With rev-vdW-DF2, we obtain for Sn₈GaTlZn₆Ba₄ (I4̄2m, tetragonal) a density of states within about 0.4 eV of the Fermi level of 0.289 states/eV per atom.
With rev-vdW-DF2, we obtain for 4Hc-TaSe2 (P63mc) (+4.5% shear strain between [11-20] and [0001]) a density of states within about 0.4 eV of the Fermi level of 0.677 states/eV per atom, an energy relative to the unstrained cell of 1.761 meV/atom and a shear stress of 0.530 GPa.